At the PBEsol level, the monoclinic Pt₃S₂Se₄ (010) surface [C2/m, #12] (11.1 Å thick film) shows a computed band gap of 0.00 eV.

According to PBE, neutral P on the Sb site (P_Sb) in monoclinic Al₄N₂SbP [Pm, #6] (32-atom cell, μ_i = μ_i(pure element)) has a formation energy of -1.63 eV.

According to PBEsol, an Au-for-Cu substitution (Au_Cu) in tetragonal Al₄CuTi [I4/mmm, #139] (1-in-4 replacement) has a substitution energy of -0.66 eV.

At the PBEsol level, monoclinic Bi₄Se₃SI₄ [Pm, #6] shows a volume of 31.5 Å³ per atom.

At the r²SCAN+D3(BJ) level, Hf2Zr3S10 [C2/m] shows a volume of 22.6 Å³ per atom.

According to MACE-MPA-0 (machine-learned potential), the orthorhombic VHfSi₄ (010) surface [Amm2, #38] (5.3 Å thick film) has a surface energy of 1.80 J/m².

At the PBEsol level, a Te-for-As substitution (Te_As) (site 2 of 2) in trigonal In₆P₃As₂Sb [P3m1, #156] (1-in-6 replacement) (remark: doubtful) shows a substitution energy of 0.35 eV.

At the LDA level, N substituting for S (site 2 of 2) in Hg6S2Se3Te [P3m1] (1 in 8) shows a mean distance from the doped site to its 4 nearest neighbours of 2.129 Å and a change in volume per atom of -1.676 %.

According to HSEsol, monoclinic Sc₆GaY₃N₁₀ [Pm, #6] (remark: doubtful: it includes the strain energy of another functional's geometry) has an energy of mixing from Y2Sc3N5 and Ga2Sc3N5 in the C2/m structure of 20.37 meV/atom.

At the rVV10 level, a 2D sheet of monoclinic SnGeBi₄Te₈ [C2/m, #12] (1 ML) shows a formation energy of -0.16 eV per atom.

At the PBE+D3(BJ) level, a 2D sheet of monoclinic MoNbS₂Se₂ [Pm, #6] (2 monolayers) shows a cleavage energy of 0.62 J/m².

According to r2SCAN, the monoclinic GaInS₃ (001) surface [C2/m, #12] (14.0 Å thick film) has an ionization potential of 5.85 eV.